Task: estimate the r2SCAN on r2SCAN+rVV10 geometries result for the reaction Si-H + H2S → Si-SH + H2 of one molecule with one Si-H bond in hydrogenated amorphous silicon nitride (a-SiN:H, 20 at.% H, Si$_{44}$N$_{62}$H$_{26}$ supercell) (scissile bond 1.48 Å, one site picked for low product energy, Si reaction center bound to 1 H and 3 N, departing H bound to 1 Si) (remark: barely checked against measurements; the glass is a bond-switching model; probably about 0.2 eV too low, to judge by coupled cluster on molecules).
Answer: transition-state energy (relative to the free gas and the empty glass) 1.67 eV and activation barrier (from the molecule's lowest state beside the bond) 2.03 eV

Q: What does r2SCAN give for molybdenum-doped β-Ga$_2$O$_3$ (C2/m) at a doping level of 9.5×10²⁰ cm⁻³ (2.5% of the gallium sites) (neutral dopants periodically arranged on sites with 6-fold oxygen coordination, undoped lattice constants from r2SCAN, SOC omitted) (remark: not checked against measurements; one dopant per cell can't show mixed charge states)?
A: The number of free carriers per dopant in the host's bands is 0.00.

Q: What does HSE06 give for a silicon–carbon divacancy (V$_{\mathrm{Si}}$–V$_{\mathrm{C}}$) in 4H-silicon carbide (4H polytype, charge -3, spin 1/2, on the hexagonal site of C and the quasi-cubic site of Si, about Cs symmetry, nucleus: Si with 4 C at 1.87 to 1.90 Å, 6.2 Å from the atom with the most spin, mean of 2 alike) (remark: the isotropic part lacks core polarization)?
A: The principal ²⁹Si hyperfine value (smallest in size) is -15.5 MHz, the principal ²⁹Si hyperfine value (middle in size) is -15.9 MHz and the principal ²⁹Si hyperfine value (largest in size) is -19.4 MHz.

Task: estimate the PBE0-D3(BJ)//ωB97X-D3(BJ) result for gas-phase MgHCl fragmenting into MgCl and atomic hydrogen (remark: not checked against measurements).
Answer: bond dissociation energy at 0 K 2.75 eV

Q: What does RPBE//rev-vdW-DF2 give for the reaction Ni(acac)2* → Ni(acac)* + acac* on Al/Ni-terminated NiAl(110) precovered with 2.4 CH3 per nm² (1.64 nm² cell, acac: acetylacetonate) (remark: only an estimate, as no saddle converged; the clean surface's value is doubtful; it binds differently on the clean surface)?
A: The energy of the transition state less that on the clean surface, both relative to the gas is 0.95 eV.

Task: estimate the harmonic transition-state theory on r2SCAN+rVV10//rev-vdW-DF2 result for SiH$_2$Cl* dissociation into SiHCl* and H* on the Si-terminated C49-TiSi$_2$(021) surface (a < c < b) (remark: the same calculation in rev-vdW-DF2 missed its lab check on barriers; the barrier may be too low, as DFT didn't follow the whole path).
Answer: log10 of the forward rate constant in s⁻¹ (200 °C) 7.1, log10 of the forward rate constant in s⁻¹ (300 °C) 8.2, log10 of the forward rate constant in s⁻¹ (400 °C) 8.9 and log10 of the backward rate constant in s⁻¹ (300 °C, per site at unit coverages) 5.4

Task: estimate the r2SCAN+rVV10 result for a surface O atom (bonded to H and Si, and to Al of the adsorbate; 3.4 Å below the adsorbate-free surface's top heavy atom) beside intact adsorbed AlMe2Cl on TMS-functionalized α-cristobalite SiO$_2$(101) with 2.4 O-TMS and 2.4 OH per nm² (adsorbed at an areal density of 0.61/nm²) (remark: one of several forms of this termination).
Answer: bond length O-H 0.97 Å, bond length O-Si 1.69 Å and bond length O-Al (to the adsorbate) 1.96 Å

Q: What does r2SCAN+rVV10 give for a ferroelectric Pca2_1 ZrO$_2$(001) film sandwiched between C-terminated TaC(111) electrodes under short-circuit conditions (8 cation layers thick, rock-salt TaC strained to match the film, abrupt interfaces, single domain, polarization referenced to cubic fluorite, layers numbered from the interface the polarization points away from) (remark: not checked against measurements; an electrode reconstructed)?
A: The mean cation Bader charge in cation plane 1 is 2.59 e, the mean cation Bader charge in cation plane 2 is 2.68 e, the mean cation Bader charge in cation plane 3 is 2.68 e, the mean cation Bader charge in cation plane 4 is 2.68 e, the mean cation Bader charge in cation plane 5 is 2.68 e and the mean cation Bader charge in cation plane 6 is 2.68 e.

Q: What does optB88-vdW//rev-vdW-DF2 give for the reaction MoOCl4(g) + 3 SiH4(g) → Mo(s) + 2 SiCl2(g) + SiH3OH(g) + 4 H2(g) (remark: this method missed its lab check, putting depositions too far uphill)?
A: The electronic reaction energy is -0.03 eV, the reaction free energy with each gas at 1 bar (200 °C) is -2.11 eV, the reaction free energy with each gas at 1 bar (300 °C) is -2.52 eV and the reaction free energy with each gas at 1 bar (400 °C) is -2.94 eV.

Q: What does rev-vdW-DF2 give for pseudomorphic Pt on Rh(111) (remark: the same calculation in r2SCAN+rVV10 missed its lab check on wetting)?
A: The energy per atom to add monolayer 1 from the unstrained bulk metal (negative if it wets) is -0.36 eV, the energy per atom to add monolayer 2 from the unstrained bulk metal is 0.05 eV, the energy per atom to add monolayer 3 from the unstrained bulk metal is 0.07 eV, the change in surface energy from the first monolayer, against the bulk metal is -0.92 J/m² and the energy per atom to bury the first monolayer under the substrate's top layer is 0.45 eV.

Q: What does r2SCAN+rVV10//rev-vdW-DF2 give for the reaction 5 Ta((CH3)3CN)(N(CH3)2)3(g) + 29/2 Si2Cl6(g) → Ta5Si3(s) + 5 CH3C(CH2)CH3(g) + 10 CH3NCH2(g) + 26 SiCl2(g) + 10 HCN(g) + 35 HCl(g) (remark: this method missed its lab check, putting depositions too far uphill)?
A: The electronic reaction energy is 112.46 eV, the reaction free energy with each gas at 1 bar (200 °C) is 55.85 eV, the reaction free energy with each gas at 1 bar (300 °C) is 45.56 eV and the reaction free energy with each gas at 1 bar (400 °C) is 35.30 eV.

Task: estimate the ωB97M-V//ωB97X-D3(BJ) result for the gas-phase dissociative ionization e⁻ + GaMe2(StBu) → GaMe(StBu)⁺ + CH3 + 2 e⁻ (remark: not checked against measurements).
Answer: thermochemical threshold energy at 0 K 9.21 eV

Q: What does ωB97M-V//ωB97X-D3(BJ) give for the gas-phase dissociative ionization e⁻ + Ta(CH2Ph)Cl4 → TaCl4 + CH2Ph⁺ + 2 e⁻ (remark: not checked against measurements)?
A: The thermochemical threshold energy at 0 K is 9.15 eV.

Q: What does rev-vdW-DF2 give for substitutional As on the S site in freestanding GaS monolayer (remark: such values missed their lab check)?
A: The transition level above valence band (+1/0) is -0.09 eV, the transition level below conduction band (+1/0) is 2.52 eV, the transition level relative to the vacuum level (+1/0) is -6.54 eV, the transition level above valence band (0/-1) is 0.90 eV, the transition level below conduction band (0/-1) is 1.53 eV and the transition level relative to the vacuum level (0/-1) is -5.55 eV.

Task: estimate the r2SCAN result for an O atom (neighbours Ga at 1.80 Å (which has 4 O), Ga at 1.89 Å (5 O), Ga at 1.94 Å (3 O); 3.1 Å from the defect) at an O vacancy holding one H (charge -1; as H on metal; the missing O was bonded to 2 Ga and 2 Zn; nearest metals Ga at 1.5 Å, Ga at 1.6 Å, Zn at 1.9 Å, Zn at 2.4 Å and Zn at 2.9 Å) in amorphous gallium zinc oxide with an atomic Ga:Zn ratio of 1:1 (remark: such values missed their lab check; a learned potential made the glass; metals trap two of the electrons, and in HSE06 such forms are almost never as stable as charge +1).
Answer: quadrupole coupling C_Q of ¹⁷O 5.19 MHz and field-gradient asymmetry η 0.44

Task: estimate the r2SCAN with HSE06 band edges result for the cobalt interstitial (Co$_{\mathrm{i}}$) in monoclinic hafnium oxide (P2$_1$/c) (growth conditions chosen to minimise the dopant's formation energy, Co chemical potential 0 eV referenced to the element) (remark: a lower state may be missing; an unsure finite-size correction; not checked against measurements).
Answer: formation energy with Fermi level at valence band top (charge +4) -4.75 eV and formation energy with Fermi level at valence band top (charge +3) -4.67 eV

Task: estimate the transition-state theory on r2SCAN+rVV10 result for MoO2Cl2 adsorbed on a full inhibitor layer of aniline (bound by aniline + OH* → C6H6N* + H2O; 4.3 per nm²) on a-InGaZnO$_4$ (6.9 OH/nm²) (1.16 nm² surface unit cell, gas-phase pressure of 10 Pa) (remark: not checked against measurements; one patch of a glass that a learned potential made; the slab has a lower form; with estimated vibrations).
Answer: log10 of the equilibrium fractional coverage by the intact molecule, ignoring reactions (400 °C) -8.7

Task: estimate the HSE06 on r2SCAN geometries result for interstitial Mg in amorphous TiO$_2$ (E$_F$ = E$_g$/2 above the VBM) (remark: not checked against measurements; a learned potential made the glass).
Answer: most stable charge state 2 e

Q: What does HSE06 give for an aluminum substitutional on titanium (Al$_{\mathrm{Ti}}$) in tetragonal strontium titanate (I4/mcm) (charge 0, spin 1/2, about C1 symmetry, nucleus: O with 2 Ti at 1.95 to 2.01 Å and 2 Sr at 2.64 to 2.65 Å, 2.72 Å from the atom with the most spin) (remark: this charge is never the stable one; some of the distortion may be the host's own)?
A: The principal ¹⁷O hyperfine value (smallest in size) is 1.89 MHz, the principal ¹⁷O hyperfine value (middle in size) is 2.08 MHz, the principal ¹⁷O hyperfine value (largest in size) is -32.3 MHz and the core-polarization part of the isotropic ¹⁷O hyperfine coupling is 9.93 MHz.

Q: What does ωB97M-V//ωB97X-D3(BJ) give for the gas-phase dissociative ionization e⁻ + Fe(CO)4(OH2) → Fe(CO)3(OH2)⁺ + CO + 2 e⁻ (remark: not checked against measurements; far from the other functionals; the double hybrid and the other functionals disagree; a ground state's spin is unsure)?
A: The thermochemical threshold energy at 0 K is 6.93 eV.

Q: What does r2SCAN+rVV10 give for the reaction N-Si(SiCl3)Cl2* + NH3 → N-Si(SiCl3)Cl(NH2)* + HCl (co-reactant's ligand exchange; following N-H* + Si2Cl6 → N-Si(SiCl3)Cl2* + HCl; the grafted Si is bonded to one NH of the surface; SiCl3 = trichlorosilyl) on NH$_2$/NH-terminated β-Si$_3$N$_4$(0001) (6.0 NH$_2$ nm⁻², 6.0 NH nm⁻²) (1.50 nm² simulation cell) (remark: the saddle may be that of another motion)?
A: The zero-point correction to the activation barrier (from the adsorbed state) is -0.09 eV and the zero-point correction to the transition-state energy (relative to the separated reactants) is 0.07 eV.

Task: estimate the r2SCAN-D4/SMD//B3LYP-D4 with no outer waters result for [Bi(H$_2$O)$_8$]^3+ + C$_4$H$_4$O$_6$^2- = [Bi(C$_4$H$_4$O$_6$)(H$_2$O)$_5$]^+ + 3 H$_2$O (aqueous) (ligand, in any protonation state: L-tartrate) (remark: the same calculation in ωB97M-V/SMD missed its lab check; the method's mean absolute error on like measurements is 8.8 log units).
Answer: log10 of the binding constant at 25 °C 16.3

Q: What does HSE06 give for t-phase (P42/nmc) ZrO$_2$ with Si dopants on 6.25% of cation sites filling adjacent cation planes in turn, planes normal to c in the polar phase (Zr$_{30}$Si$_2$O$_{64}$ supercell, cell shape and volume relaxed to zero stress) (remark: not checked against measurements; the tetragonal cell is distorted, and is tetragonal only on average)?
A: The computed band gap (counting any defect levels) is 5.73 eV.

Q: What does B3LYP-D4/C-PCM give for the first transition state in the aqueous cleavage of the Si-Cl bond of Si(OSiH3)3-Cl (a cluster model of SiO2 with leftover Cl) by water (helped by HF) (3 further explicit waters, etchant at 1 mol/L, associative path; at this point: Si-O forms)?
A: The Si-Cl distance (bond to the leaving group) is 2.160 Å, the magnitude of the imaginary frequency is 137 cm-1, the Si-O distance (forming bond) is 2.329 Å and the angle between the forming bond and the bond to the leaving group is 178 degrees.

Task: estimate the optB88-vdW//rev-vdW-DF2 result for MoO2N adsorbed on Mo/N-terminated β-Mo2N(001) (remark: the same calculation in rev-vdW-DF2 missed its lab check).
Answer: formation energy (against Mo(s), NH3(g), H2O(g) and H2(g)) -2.33 eV

Task: estimate the LAK on r2SCAN geometries result for an In atom (neighbours O at 2.15, 2.19, 2.21 and 2.24 Å; nearest metal Ga at 3.12 Å; 2.0 Å from the defect) with the most spin in its sphere at an O vacancy holding one H (charge 0; as H on metal; the missing O was bonded to 1 In, 1 Ga and 1 Zn; nearest metals Ga at 1.9 Å, In at 2.0 Å, Zn at 2.3 Å, In at 2.8 Å and Ga at 3.0 Å) in amorphous In-Ga-Zn-O (In:Ga:Zn = 3:2:1) (remark: not checked against measurements; a learned potential made the glass; it may ionize in a larger cell; the isotropic part lacks core polarization; this form is never the stable one in HSE06).
Answer: isotropic ¹¹⁵In hyperfine coupling 4745 MHz, principal ¹¹⁵In hyperfine value (smallest in size) 4663 MHz, principal ¹¹⁵In hyperfine value (middle in size) 4665 MHz and principal ¹¹⁵In hyperfine value (largest in size) 4908 MHz

Task: estimate the r2SCAN+rVV10 result for the reaction HF(g) → HF(surface, split or whole) on (0001)-oriented GaN with OH (θ = 0.75) and H$_2$O (θ = 0.25) preadsorbed on separate top Ga atoms, plus HF adsorbed at an areal density of 5.7 × 10¹⁴ cm⁻² (in-plane supercell area: 1.05 nm2) (remark: not checked against measurements; a rebuilt layer, which a real surface needn't reach; the polar slab has an unscreened field; the starting surface has a lower form).
Answer: mean reaction energy (from zero up to this coverage) -1.09 eV and mean reaction energy (from 3.8 per nm² up to this coverage) -1.08 eV

Task: estimate the LAK on r2SCAN geometries result for an O atom (bonded to 2 Ga and 1 Zn; to 3 Ga without the defect; 2.84 Å from the defect) at an O vacancy holding one H (charge -1; as H on metal; the missing O was bonded to 2 Ga and 2 Zn; nearest metals Ga at 1.8 Å, Zn at 2.6 Å, Zn at 2.8 Å, Zn at 3.3 Å and Zn at 3.4 Å) in amorphous gallium zinc oxide with an atomic Ga:Zn ratio of 1:2 (remark: such values missed their lab check; a learned potential made the glass; metals trap two of the electrons, and in HSE06 such forms are almost never as stable as charge +1; includes a lasting rearrangement of the glass).
Answer: quadrupole coupling C_Q of ¹⁷O 4.63 MHz

Q: What does PBEsol + Boltzmann transport with a constant mean free path give for Chevrel phase LuMo$_6$S$_8$ (after r2SCAN structural relaxation) (remark: the same calculation in r2SCAN missed its lab check; so anisotropic that a polycrystal's value can lie far from the mean)?
A: The ordinary weak-field Hall coefficient at 295 K (negative if electron-like) (field along a) is 10.7 ×10⁻¹⁰ m³/C, the ordinary weak-field Hall coefficient at 295 K (negative if electron-like) (field along c) is 33.6 ×10⁻¹⁰ m³/C and the ordinary weak-field Hall coefficient at 295 K (negative if electron-like) (averaged over directions) is 18.3 ×10⁻¹⁰ m³/C.

Q: What does LAK on r2SCAN geometries give for an O atom (bonded to 2 In and 1 Zn; 3.88 Å from the defect) at an O vacancy holding one H (charge -1; as H on metal; the missing O was bonded to 1 In, 1 Ga and 2 Zn; nearest metals Ga at 1.7 Å, Zn at 2.1 Å, In at 2.5 Å, Zn at 2.9 Å and Zn at 3.5 Å) in amorphous In-Ga-Zn-O (In:Ga:Zn = 4:2:3) (remark: such values missed their lab check; a learned potential made the glass; it may ionize in a larger cell; metals trap two of the electrons, and in HSE06 such forms are almost never as stable as charge +1)?
A: The quadrupole coupling C_Q of ¹⁷O is 4.61 MHz.

Task: estimate the HSE06 on r2SCAN geometries result for an In atom (bonded to 6 O at 2.11 to 2.35 Å) in amorphous In-Ga-Zn-O (In:Ga:Zn = 1:2:1) (non-defective cell, melt-quench realization 1) (remark: such values missed their lab check, which had only other elements; a learned potential made the glass).
Answer: quadrupole coupling C_Q of ¹¹⁵In 217 MHz

Q: What does harmonic transition-state theory on optB88-vdW//rev-vdW-DF2 give for the reaction AlH2(acac)* → AlH(acac)* + H* on Al-terminated θ-CuAl2(001) (acac: acetylacetonate) (remark: the same calculation in rev-vdW-DF2 missed its lab check on barriers)?
A: The log10 of the reaction probability per collision from the gas (300 °C) is 0.0.